compound & space group & case & functional & electronic density of states near the Fermi level (within about 0.4 eV) [states/eV per atom] \\
\hline
tetragonal YRu$_2$Si$_2$ & I4/mmm, #139 & Zr at the Y position (ZrY), 1-in-5 replacement & DFT (PBEsol) & 0.506 \\